DFT results

With DFT (PBEsol), we obtain for the (11-20) surface of MnRh3Ga2 [P-3m1] (t_film = 8.5 Å) an E_surf of 2.0 J/m2.
With r2SCAN+SOC, we obtain for the (0001) surface of Pt4Ag [R-3m] (t_film = 11.6 Å) (remark: doubtful: it includes the strain energy of another functional's geometry) an E_surf of 1.7 J/m2.
Calculations on the point defect Hf_Ta in TaNbMoP3 [P3m1] (1 in every 4 substituted) with TASK yield a density of states N(E) averaged over approximately E_F ± 0.4 eV of 0.311 states/eV per atom.
Calculations on a neutral Ca vacancy (20-fold site) in Ca3Ag2Zn7 [C2/m] (36-atom cell) with r2SCAN meta-GGA yield a density of states N(E) averaged over approximately E_F ± 0.4 eV of 0.425 states/eV per atom.